Simulation summary

HSE12s predicts that a sheet of Pt2Se3Te [Pm] (2 layers) has a theoretical band gap of 0.44 eV. hybrid DFT (HSE06) gives the (001) surface plane of Rb2MnCu2Te4 [C2/m] (9.6 Å film) a theoretical band gap of 0.00 eV. HISS gives Ba2TaO4 [I4/mmm] a theoretical band gap of 0.00 eV. hybrid DFT (HSE06) predicts that the (100) surface plane of SrMoNiP2 [I-4m2] (3.9 Å film) (remark: doubtful) has a theoretical band gap of 0.52 eV.